Computed values

r2SCAN+rVV10 gives orthorhombic copper aluminum telluride CuAlTe2 (010) in #26 a semilocal ionisation energy of 4.67 eV and a semilocal electron affinity of 3.43 eV.